First-principles data

At the DFT (PBEsol) level, polar orthorhombic (Pca21) ZrO2 with Ti on 6.25% of the cation sites ((001) film at +2% biaxial strain, one quasi-random Zr30Ti2O64 cell, uniform polarization reversal with the polar and spacer layers swapping roles) (remark: the same calculation in r2SCAN+rVV10 missed its lab check; probably an upper bound; real films switch at far lower fields) shows an intrinsic coercive field from max. dE/dP along the path, forward switching of 32.2 MV/cm and an intrinsic E_c from the steepest slope of the path (backward) of 25.5 MV/cm.
According to DFT-LDA, O-deficient orthorhombic Pca2_1 HfO2 with uncompensated vacancies on 3.12% of the O sites ((111) film at -2% biaxial strain, Hf32O62 cell, uniform polarization reversal through the tetragonal structure) (remark: the same calculation in r2SCAN+rVV10 missed its lab check; real films switch at far lower fields) has an intrinsic coercive field from max. dE/dP along the path, forward switching of 16.3 MV/cm and an intrinsic E_c from the steepest slope of the path (backward) of 16.5 MV/cm.
According to DFT-LDA, wurtzite AlN co-doped with Mg (8.33% of cation sites) and Ti (8.33% of cation sites) (stress-free, one quasi-random Al40Mg4Ti4N48 cell, uniform polarization reversal through the layered hexagonal structure) (remark: the same calculation in r2SCAN+rVV10 missed its lab check; real films switch at far lower fields) has an intrinsic coercive field from max. dE/dP along the path, forward switching of 18.2 MV/cm and an intrinsic E_c from the steepest slope of the path (backward) of 17.1 MV/cm.
At the DFT-LDA level, wurtzite-structure GaN with 18.8% cation-site occupancy by silicon and 6.25% charge-compensating metal-site vacancies (stress-free, one quasi-random Ga36Si9N48 cell, uniform polarization reversal through the layered hexagonal structure) (remark: the same calculation in r2SCAN+rVV10 missed its lab check; real films switch at far lower fields) shows an intrinsic coercive field from max. dE/dP along the path, forward switching of 41.1 MV/cm and an intrinsic E_c from the steepest slope of the path (backward) of 42.4 MV/cm.
At the r2SCAN+rVV10 level, vacancy-compensated Al-doped Pca2₁ Hf0.5Zr0.5O2, Al on 6.25% of cation sites and vacancies on 1.56% of O sites ((001) film at -2% biaxial strain, one quasi-random Hf15Zr15Al2O63 cell, uniform polarization reversal with oxygen crossing the cation planes, through Pbcm) (remark: this method missed its lab check; real films switch at far lower fields) shows an intrinsic coercive field from max. dE/dP along the path, forward switching of 16.5 MV/cm and an intrinsic E_c from the steepest slope of the path (backward) of 12.6 MV/cm.
At the DFT (PBEsol) level, vacancy-compensated Mg-doped Pca2₁ HfO2, Mg on 3.12% of cation sites and vacancies on 1.56% of O sites ((001) film at +3% biaxial strain, one quasi-random Hf31MgO63 cell, uniform polarization reversal with oxygen crossing the cation planes, through Pbcm) (remark: the same calculation in r2SCAN+rVV10 missed its lab check; real films switch at far lower fields) shows an intrinsic coercive field from max. dE/dP along the path, forward switching of 16.7 MV/cm and an intrinsic E_c from the steepest slope of the path (backward) of 16.5 MV/cm.
According to r2SCAN+rVV10, wurtzite Ga0.75Sc0.25N with charge-compensating vacancies on 2.08% of cation sites and 2.08% of N sites (stress-free, one quasi-random Ga35Sc12N47 cell, uniform polarization reversal through the layered hexagonal structure) (remark: this method missed its lab check; real films switch at far lower fields) has an intrinsic coercive field from max. dE/dP along the path, forward switching of 27.1 MV/cm and an intrinsic E_c from the steepest slope of the path (backward) of 24.8 MV/cm.
According to r2SCAN meta-GGA, wurtzite GaN with substitutional Zn (4.17% of cations) and substitutional O (4.17% of anions) (stress-free, one quasi-random Ga46Zn2N46O2 cell, uniform polarization reversal through the layered hexagonal structure) (remark: the same calculation in r2SCAN+rVV10 missed its lab check; real films switch at far lower fields) has an intrinsic coercive field from max. dE/dP along the path, forward switching of 38.2 MV/cm and an intrinsic E_c from the steepest slope of the path (backward) of 38.0 MV/cm.
At the r2SCAN+rVV10 level, In-doped wurtzite AlN with In on 8.33% of cation sites ((0001) film at -1% biaxial strain, one quasi-random Al44In4N48 cell, uniform polarization reversal through the layered hexagonal structure) (remark: this method missed its lab check; real films switch at far lower fields) shows an intrinsic coercive field from max. dE/dP along the path, forward switching of 43.7 MV/cm and an intrinsic E_c from the steepest slope of the path (backward) of 43.7 MV/cm.
According to DFT (PBEsol), Pca21-phase HfO2 doped with 3.12% Gd and 3.12% Sc (cation-site basis) and containing 1.56% compensating O vacancies (O-site basis) (stress-free, one quasi-random Hf30GdScO63 cell, uniform polarization reversal through the tetragonal structure) (remark: the same calculation in r2SCAN+rVV10 missed its lab check; real films switch at far lower fields) has an intrinsic coercive field from max. dE/dP along the path, forward switching of 15.0 MV/cm and an intrinsic E_c from the steepest slope of the path (backward) of 13.6 MV/cm.
According to r2SCAN meta-GGA, wurtzite AlN with Mg on 4.17% of the cation sites and Hf on 4.17% of the cation sites (stress-free, one quasi-random Al44Mg2Hf2N48 cell, uniform polarization reversal through the layered hexagonal structure) (remark: the same calculation in r2SCAN+rVV10 missed its lab check; real films switch at far lower fields) has an intrinsic coercive field from max. dE/dP along the path, forward switching of 27.4 MV/cm and an intrinsic E_c from the steepest slope of the path (backward) of 26.9 MV/cm.
According to DFT-LDA, the polar Pca2₁ phase of Hf0.5Zr0.5O2 with 12.5 cat.% Ce (stress-free, one quasi-random Hf14Zr14Ce4O64 cell, uniform polarization reversal with oxygen crossing the cation planes, through Pbcm) (remark: the same calculation in r2SCAN+rVV10 missed its lab check; real films switch at far lower fields) has an intrinsic coercive field from max. dE/dP along the path, forward switching of 15.2 MV/cm and an intrinsic E_c from the steepest slope of the path (backward) of 15.4 MV/cm.
According to DFT-LDA, wurtzite AlN co-doped with Mg (12.5% of cation sites) and Mo (4.17% of cation sites) (stress-free, one quasi-random Al40Mg6Mo2N48 cell, uniform polarization reversal through the layered hexagonal structure) (remark: the same calculation in r2SCAN+rVV10 missed its lab check; real films switch at far lower fields) has an intrinsic coercive field from max. dE/dP along the path, forward switching of 16.5 MV/cm and an intrinsic E_c from the steepest slope of the path (backward) of 17.1 MV/cm.
According to r2SCAN meta-GGA, HfO2 (polar orthorhombic, No. 29) doped with La on 3.12% of cation sites and F on 1.56% of anion sites (stress-free, one quasi-random Hf31LaO63F cell, uniform polarization reversal with the polar and spacer layers swapping roles) (remark: the same calculation in r2SCAN+rVV10 missed its lab check; real films switch at far lower fields) has an intrinsic coercive field from max. dE/dP along the path, forward switching of 16.9 MV/cm and an intrinsic E_c from the steepest slope of the path (backward) of 15.3 MV/cm.
At the r2SCAN+rVV10 level, P6_3mc ZnO ((0001) film at +1% biaxial strain, uniform polarization reversal through the layered hexagonal structure) (remark: this method missed its lab check; real films switch at far lower fields) shows an intrinsic coercive field from max. dE/dP along the path, forward switching of 23.5 MV/cm and an intrinsic E_c from the steepest slope of the path (backward) of 23.5 MV/cm.
At the DFT (PBEsol) level, P6_3mc GaN ((0001) film at +2% biaxial strain, uniform polarization reversal through the layered hexagonal structure) (remark: the same calculation in r2SCAN+rVV10 missed its lab check; real films switch at far lower fields) shows an intrinsic coercive field from max. dE/dP along the path, forward switching of 37.5 MV/cm and an intrinsic E_c from the steepest slope of the path (backward) of 37.5 MV/cm.
At the DFT-LDA level, polar orthorhombic (Pca21) HfO2 with In on 18.8% of the cation sites and compensating vacancies on 4.69% of the O sites (stress-free, one quasi-random Hf26In6O61 cell, uniform polarization reversal with the polar and spacer layers swapping roles) (remark: the same calculation in r2SCAN+rVV10 missed its lab check; real films switch at far lower fields) shows an intrinsic coercive field from max. dE/dP along the path, forward switching of 8.3 MV/cm and an intrinsic E_c from the steepest slope of the path (backward) of 3.4 MV/cm.
According to DFT-LDA, Hf0.5Zr0.5O2:(In,Ta) in the polar Pca2₁ phase, on 6.25% and 6.25% of cation sites respectively (stress-free, one quasi-random Hf14Zr14In2Ta2O64 cell, uniform polarization reversal with the polar and spacer layers swapping roles) (remark: the same calculation in r2SCAN+rVV10 missed its lab check; another path to the same state is lower; real films switch at far lower fields) has an intrinsic coercive field from max. dE/dP along the path, forward switching of 18.8 MV/cm and an intrinsic E_c from the steepest slope of the path (backward) of 18.5 MV/cm.
At the r2SCAN+rVV10 level, vacancy-compensated Y-doped Pca2₁ Hf0.5Zr0.5O2, Y on 6.25% of cation sites and vacancies on 1.56% of O sites ((111) film at +2% biaxial strain, one quasi-random Hf15Zr15Y2O63 cell, uniform polarization reversal with the polar and spacer layers swapping roles) (remark: this method missed its lab check; real films switch at far lower fields) shows an intrinsic coercive field from max. dE/dP along the path, forward switching of 7.6 MV/cm and an intrinsic E_c from the steepest slope of the path (backward) of 5.9 MV/cm.
At the r2SCAN+rVV10 level, HfO2 in space group Pca2₁ (No. 29) ((101) film at -2% biaxial strain, uniform polarization reversal with the polar and spacer layers swapping roles) (remark: this method missed its lab check; real films switch at far lower fields) shows an intrinsic coercive field from max. dE/dP along the path, forward switching of 12.2 MV/cm and an intrinsic E_c from the steepest slope of the path (backward) of 12.2 MV/cm.
At the r2SCAN+rVV10 level, HfO2 (polar orthorhombic, No. 29) doped with La on 12.5% of cation sites and F on 6.25% of anion sites (stress-free, one quasi-random Hf28La4O60F4 cell, uniform polarization reversal through the tetragonal structure) (remark: this method missed its lab check; the tetragonal structure is distorted; real films switch at far lower fields) shows an intrinsic coercive field from max. dE/dP along the path, forward switching of 16.0 MV/cm and an intrinsic E_c from the steepest slope of the path (backward) of 10.3 MV/cm.
At the r2SCAN meta-GGA level, wurtzite AlN with Gd on 33.3% of the cation sites ((0001) film at +2% biaxial strain, one quasi-random Al32Gd16N48 cell, uniform polarization reversal through the layered hexagonal structure) (remark: the same calculation in r2SCAN+rVV10 missed its lab check; real films switch at far lower fields) shows an intrinsic coercive field from max. dE/dP along the path, forward switching of 26.9 MV/cm and an intrinsic E_c from the steepest slope of the path (backward) of 27.7 MV/cm.
According to DFT (PBEsol), polar orthorhombic (Pca21) ZrO2 with Al on 6.25% of the cation sites and Ta on 6.25% of the cation sites (stress-free, one quasi-random Zr28Al2Ta2O64 cell, uniform polarization reversal with the polar and spacer layers swapping roles) (remark: the same calculation in r2SCAN+rVV10 missed its lab check; another path to the same state is lower; real films switch at far lower fields) has an intrinsic coercive field from max. dE/dP along the path, forward switching of 11.4 MV/cm and an intrinsic E_c from the steepest slope of the path (backward) of 9.9 MV/cm.
According to r2SCAN meta-GGA, polar orthorhombic (Pca21) ZrO2 with Gd on 6.25% of the cation sites and compensating vacancies on 1.56% of the O sites ((111) film at +2% biaxial strain, one quasi-random Zr30Gd2O63 cell, uniform polarization reversal with oxygen crossing the cation planes, through Pbcm) (remark: the same calculation in r2SCAN+rVV10 missed its lab check; real films switch at far lower fields) has an intrinsic coercive field from max. dE/dP along the path, forward switching of 15.9 MV/cm and an intrinsic E_c from the steepest slope of the path (backward) of 15.6 MV/cm.